tetragonal Sc₂Ni₂In (100) (space group P4/mbm, no. 127) (7.1-Å-thick slab) was studied in r²SCAN, where its mean distance to the nearest neighbour equals 2.565 Å, its distance between the film's outermost nuclei equals 5.659 Å and its shortest distance between two atoms equals 2.507 Å.
A Cd(Ga) center (site 3 of 4) in monoclinic ordered GaP₀.₁₂₅As₀.₈₇₅ (space group P2, no. 3) (1 of 16 replaced) was studied in r2SCAN+D4, where its calculated widest gap near the Fermi level equals 1.082 eV and its calculated gap between filled and empty levels equals 0.000 eV.
Within MACE-MPA-0 (machine-learned potential), orthorhombic Cr₃GaC (space group Cmcm, no. 63) is found to have an energy of formation of -0.08 eV/atom.
A Pt(Al) center in Nb₂AlC MAX phase (1 of 8 replaced) was studied in PET-OMAD-S (machine-learned potential), where its substitution energy equals -0.18 eV.
A Co(Nb) center in A15 Nb₃Ir (1 of 24 replaced) was studied in HSE, where its substitution energy equals 2.04 eV.
tetragonal Ba₂La₄As₃N₂ (101) (space group I4/mmm, no. 139) (14.3-Å-thick slab) was studied in vdW-DF3-opt2 (remark: doubtful: it includes the strain energy of another functional's geometry), where its surface energy equals 0.79 J/m2.
A neutral Mo-on-Nb antisite (site 1 of 2) in Nb2MoVS8 (space group Pmm2) (24-atom cell) was studied in PBEsol+DMFT, where its largest lasting moment of a d shell in the paramagnet equals 0.738 μB and its largest instantaneous moment of a d shell equals 1.891 μB.
Within GGA-PBEsol, tetragonal LiAgSO₄ (100) (space group I-4, no. 82) (5.1-Å-thick slab) is found to have an electron affinity of 3.60 eV.
A V(Bi)⁰ center in monoclinic Ca₂AgBiSe₄ (space group P2/m, no. 10) (32-atom supercell, referenced to the pure elements) was studied in GGA-PBEsol, where its defect formation energy equals 2.77 eV.
tetragonal TaPt₆Al (space group P4/mmm, no. 123) was studied in rVV10, where its density of states within about 0.4 eV of the Fermi level equals 0.330 states/eV per atom.
Within vdW-DF2, cubic NbCo₂Cu (110) (space group Fm-3m, no. 225) (4.1-Å-thick slab) (remark: doubtful: it includes the strain energy of another functional's geometry) is found to have a surface energy of 1.91 J/m2.
A V(Hg)⁰ center (site 1 of 3) in trigonal CdHgSTe (space group P3m1, no. 156) (36-atom simulation cell) was studied in PBEsol+D3(BJ), where its net spin moment of the cell equals 0.007 μB and its largest spin moment on one atom equals 0.001 μB.
cubic Ba₂LaRhO₆ (space group Fm-3m, no. 225) was studied in GGA-PBEsol, where its density of states within about 0.4 eV of the Fermi level equals 0.405 states/eV per atom, its spin polarisation near the Fermi level equals -49.12 % and its largest spin moment on one atom equals 0.988 μB.
Sr2IrN2 (space group I4/mmm) was studied in GGA-PBEsol (remark: without LO-TO splitting), where its top optical phonon equals 836 cm-1.
tetragonal Ta₈Pd (100) (space group I4/mmm, no. 139) (19.3-Å-thick slab) was studied in DFT-LDA (remark: doubtful: it includes the strain energy of another functional's geometry), where its surface energy equals 3.75 J/m2.
Within r²SCAN, a V(Pb)⁰ center in monoclinic K₂PbSeTe (space group P2₁/m, no. 11) (40-atom simulation cell) (remark: doubtful: the moment doesn't fit the electron count, so bands are partly filled on this k-mesh) is found to have a calculated widest gap near the Fermi level of 1.586 eV and a calculated gap between filled and empty levels of 0.000 eV.